Simulation summary

HSE run on Zr8Sn [I4/mmm], (110) slab, 13.6 Å film finished: computed VBM–CBM gap = 0.00 eV
HSE run on TiNb [Pm-3m], (110) slab, 4.6 Å film finished: computed VBM–CBM gap = 0.00 eV